Calculated properties

PET-OMAD-S+D3(BJ) (machine-learned potential) gives Hg3Zn3TeS2Se3 (space group P31m, trigonal) a Hill-averaged shear modulus G_H of 19.05 GPa, a modulus of elasticity (Hill average) of 51.74 GPa, a frequency of the highest optical mode at Γ in the computed cell of 312.5 cm^-1, a mixing enthalpy with respect to P3m1 HgZnSSe and P3m1 HgZnTeSe of -2.510 meV per atom, a ν (Hill average) of 0.358 and a longitudinal wave velocity of the polycrystalline aggregate of 3.514 km/s. SevenNet-0 (machine-learned potential) predicts that In2TeSe (space group P4/mmm, tetragonal) has a Hill-averaged shear modulus G_H of 12.09 GPa, a modulus of elasticity (Hill average) of 33.17 GPa, a single-crystal elastic constant C11 of 57.82 GPa, a single-crystal elastic constant C12 of 42.06 GPa, a single-crystal elastic constant C13 of 27.91 GPa and a single-crystal elastic constant C33 of 75.91 GPa. Stillinger-Weber (force field) gives Cd3ZnTeSe3 (space group R3m, rhombohedral) a Hill-averaged shear modulus G_H of 28.77 GPa, a modulus of elasticity (Hill average) of 73.54 GPa, a frequency of the highest optical mode at Γ in the computed cell of 290.8 cm^-1, a mixing enthalpy with respect to P-43m Cd3ZnSe4 and P-43m Cd3ZnTe4 of 13.14 meV per atom, a ν (Hill average) of 0.278 and a longitudinal wave velocity of the polycrystalline aggregate of 4.047 km/s. SevenNet-l3i5 (machine-learned potential) gives NbSiC2 (space group P63mc) a Hill-averaged shear modulus G_H of 65.13 GPa, a modulus of elasticity (Hill average) of 176.3 GPa, a single-crystal elastic constant C11 of 310.0 GPa, a single-crystal elastic constant C12 of 135.5 GPa, a single-crystal elastic constant C13 of 148.2 GPa and a single-crystal elastic constant C33 of 317.9 GPa. PBE gives ferroelectric LiNbO3 (space group R3c, rhombohedral) a Hill-averaged shear modulus G_H of 54.89 GPa, a modulus of elasticity (Hill average) of 139.9 GPa, a single-crystal elastic constant C11 of 182.6 GPa, a single-crystal elastic constant C12 of 58.13 GPa, a single-crystal elastic constant C13 of 58.82 GPa and a single-crystal elastic constant C33 of 214.0 GPa. In the lab, LiNbO3 (R3c) shows a shear modulus of 66.86 GPa (trigonal, single crystal, 298 K, Hill average of single-crystal constants, adiabatic, ultrasonic pulse), a Young's modulus of 170 GPa, a C11 of 203 GPa (trigonal, 298 K), a C12 of 53 GPa (trigonal, single crystal, 298 K), a C13 of 74.9 GPa (single crystal, congruent composition) and a C33 of 241.18 GPa (single crystal, constant electric field, ultrasonic). r2SCAN gives cubic CsNbO3 a Hill-averaged shear modulus G_H of 122.6 GPa, a modulus of elasticity (Hill average) of 300.3 GPa, a single-crystal elastic constant C11 of 350.0 GPa, a single-crystal elastic constant C12 of 98.00 GPa, a single-crystal elastic constant C44 of 120.3 GPa and a ν (Hill average) of 0.225. PET-OMat-S (machine-learned potential) predicts that In4AlGa3P4As4 (space group P1) has a Hill-averaged shear modulus G_H of 34.24 GPa, a modulus of elasticity (Hill average) of 86.31 GPa, a frequency of the highest optical mode at Γ in the computed cell of 386.3 cm^-1, a mixing enthalpy with respect to I212121 InGaPAs and I212121 InAlPAs of 0.373 meV per atom, a ν (Hill average) of 0.261 and a calculated Vickers hardness (empirical relation) of 5.170 GPa. PET-OMAD-S (machine-learned potential) predicts that B2PN (space group P-4m2, tetragonal) has a Hill-averaged shear modulus G_H of 189.8 GPa, a modulus of elasticity (Hill average) of 443.9 GPa and a mixing enthalpy with respect to F-43m BN and F-43m BP of 535.5 meV per atom.